DFT results

transition-state theory on rev-vdW-DF2//r2SCAN+rVV10 run on α-cristobalite SiO2(101) with 4.9 F per nm², ligand transfer F* + CH3OH → OCH3* + HF, which hands OCH3 to a top Si atom (originally bonded to 3 O and 1 F), 1.63 nm² cell (remark: r2SCAN+rVV10 missed its lab check on barriers) finished: log10 of the rate of crossing the barrier in s⁻¹ (from the gas at 1 Torr, per free site, 150 °C) = -7.9, log10 of the rate of crossing the barrier in s⁻¹ (from the gas at 1 Torr, per free site, 250 °C) = -6.1, log10 of the rate of crossing the barrier in s⁻¹ (from the gas at 1 Torr, per free site, 350 °C) = -4.9, log10 of the rate constant of crossing the barrier in s⁻¹ (from the adsorbed state, 150 °C) = -0.7, log10 of the rate constant of crossing the barrier in s⁻¹ (from the adsorbed state, 250 °C) = 1.6, log10 of the rate constant of crossing the barrier in s⁻¹ (from the adsorbed state, 350 °C) = 3.2